First-principles data

[HSE06 ΔSCF on r²SCAN geometries] monoclinic HfO2 (P21/c), Bi incorporated on the Hf sublattice (BiHf), charge -1, atom: Bi with 7 O at 2.17 to 2.49 Å, part of the defect (remark: such values missed their lab check, which had only other elements; the frozen core may make Bi's shifts too large): Bi 4f core-level binding energy shift relative to substitutional Bi on the Hf site in charge state +1 = -1.68 eV
[PBEsol ΔSCF on r²SCAN geometries] diamond cubic Si (Fd-3m), F–Bi complex (F(i)–Bi(Si)), charge 0, atom: Bi with 4 Si at 2.62 to 2.75 Å, part of the defect (remark: such values missed their lab check, which had only other elements; one k-point can split like atoms by about 0.3 eV; the frozen core may make Bi's shifts too large): Bi 4f core-level binding energy shift relative to substitutional Bi on the Si site in charge state +1 = -0.58 eV
[HSE06 ΔSCF on r²SCAN geometries] tetragonal rutile O2Sn, Bi incorporated on the Sn sublattice (BiSn), charge -1, atom: Bi with 6 O at 2.22 to 2.27 Å, part of the defect (remark: such values missed their lab check, which had only other elements; the frozen core may make Bi's shifts too large): Bi 4f core-level binding energy shift relative to substitutional Bi on the Sn site in charge state +1 = -2.45 eV